B3 AlP; PBEsol; Poisson's ratio (Hill): 0.275; Vickers hardness (empirical model): 6.949 GPa; isotropic aggregate V_P: 7.931 km s⁻¹; isotropic aggregate V_S: 4.422 km s⁻¹; Θ_D (elastic): 536.1 K [measured: Knoop hardness 500 kgf/mm² (zincblende), Debye temperature 687 K (300 K)]